Computed values

Formula	Space group	Case	Functional	Remark	Result
trigonal N2 Ti1 W1	P-3m1, no. 164	-	GGA-PBEsol	-	average DOS within approximately ±0.2 eV of the Fermi level 0.214 states/eV per atom
trigonal Ge2 Se1 Te1	P3m1, no. 156	neutral Ge vacancy defect (Vac(Ge)) (site 6 of 6), simulation box of 36 atoms	DFT-LDA	-	calculated maximum gap around the Fermi energy 0.477 eV; calculated ε(lowest unoccupied) − ε(highest occupied) 0.000 eV
scheelite SrWO4	I41/a	-	PBE0	-	calculated maximum gap around the Fermi energy 6.794 eV; calculated ε(lowest unoccupied) − ε(highest occupied) 6.794 eV
LiNbO3-type lithium tantalate	-	Pb replacing Li (Pb(Li)), 1 in every 8 substituted	BLYP	doubtful: it includes the strain energy of another functional's geometry	substitutional energy 5.06 eV
orthorhombic Cu1 O2 Pt1	Pmna, no. 53	-	r²SCAN	-	average DOS within approximately ±0.2 eV of the Fermi level 0.515 states/eV per atom
orthorhombic La1 O1 S1 (110)	Cmce, no. 64	slab thickness = 5.4 Å	r²SCAN	-	calculated smallest direct gap 2.539 eV
CaC2-I	I4/mmm	(110) surface, 10.8 Å film	HSE06@PBE	-	CBM depth below vacuum 3.01 eV
tetragonal Br4 Cl4 Li6 V1	I4/mmm, no. 139	-	DFT-LDA	-	magnetization M 0.20 μB per atom
AlCo	P-6m2	(11-20) surface, 8.1 Å film	GGA-PBE	-	magnetization M 0.35 μB per atom
HfZrSO3	Amm2	-	GGA-PBE	-	V/N 14.9 Å³/atom
tetragonal Ba3 O9 Sn2 Zr1	P4/mmm, no. 123	neutral Zr-on-Ba antisite (Zr(Ba)) (site 1 of 2), 30-atom supercell, referenced to the pure elements	PET-OMat-S (machine-learned potential)	-	E_form 1.47 eV
trigonal As1 Cd1 Cl1 Mg1 (11-20)	P3m1, no. 156	slab thickness = 8.8 Å	GGA-PBEsol	doubtful: the cells may differ in a second way, such as a distortion that only some of them made, so their differences needn't come from the stated change	CBM depth below vacuum 5.00 eV